Formula, Symmetry, Method, Hole mass (in the ab plane) [m_e], Hole mass (along c) [m_e]
La2GeBrCl, P3m1, r2SCAN+rVV10, 1.4, 21
Ca2CuO2I2, "I4/mmm, no. 139", r2SCAN+rVV10, 0.47, 38